Computed values

- V4N3, (100) film, about 8 Å thick, with Nb for the outermost V: HISS (remark: doubtful: this k-mesh is coarse for a metal) work function Φ 3.77 eV
- Co$_{4}$Ni$_{5}$ (100) surface (I4/mmm), slab thickness = 7.4 Å: DFT-LDA (remark: doubtful: it includes the strain energy of another functional's geometry) surface energy per unit area 3.31 J/m^2
- SrRh6Sn3As (P-6m2), neutral Sr interstitial, 33-atom cell, from the pure elements: GGA-PBEsol E$_{form}$ 4.55 eV
- tungsten trioxide (P-42$_{1}$m), palladium substituting for tungsten, substitution level 1/8: GGA-PBEsol (remark: doubtful: the moment doesn't fit the electron count, so bands are partly filled on this k-mesh) net magnetic moment of the simulation cell (spin only) 0.889 μ_B, maximum local spin moment 0.076 μ_B